Formula  Symmetry  System  experiment  Theory  Remark  Result
In3AgNiRh  Amm2  -  -  r2SCAN meta-GGA  -  lattice parameter a 3.196 Å; cell length b 4.612 Å; lattice parameter c 13.92 Å; density ρ 9.937 g/cm^3; mean nearest-neighbor separation 2.742 Å; shortest bond length from Ni to its first coordination sphere 2.666 Å
tungsten  -  -2.25% uniaxial strain along [111], other dimensions held  unstrained W (Im-3m): band gap 0 eV (a metal, no gap)  HSE06 hybrid DFT  -  theoretical E_g 0.00 eV
ordered Hf0.5Ti0.5Fe2  P-3m1  -  -  r2SCAN meta-GGA  doubtful  V/N 13.9 A^3/atom
Mn3CrHf2  R-3m  +2.4% biaxial strain in the (10-10) plane  -  DFT (PBEsol)  -  V/N 14.2 A^3/atom
NbMnCdZnO6  P1  spins alternating (001) planes  -  r2SCAN+rVV10  -  maximum local spin moment 3.376 Bohr magnetons
MoCs3O3Br3  R3  -  -  DFT (PBEsol)  -  theoretical E_g 2.67 eV
Au3Pd3Mn2  Pmmm  -  -  HSE06 hybrid DFT  -  V/N 16.1 A^3/atom
InAlSi2Te6  P312  -  -  r2SCAN+D3(BJ)  -  bulk modulus B_0 28 GPa
Al2GaCo  Cmcm  -  -  r2SCAN meta-GGA  -  V/N 13.8 A^3/atom
SrGe2Te3  P-3m1  -  -  r2SCAN+rVV10  -  hole effective mass (harmonic mean over directions) 0.352 m_0
C11H17NO3  P1  +1.5% uniaxial strain along [001], other dimensions held  -  HSE06+D3(BJ)  doubtful  hole effective mass (harmonic mean over directions) 6.230 m_0
TiSc2C2  C2/m  -  -  DFT (PBEsol)  -  V/N 14.1 A^3/atom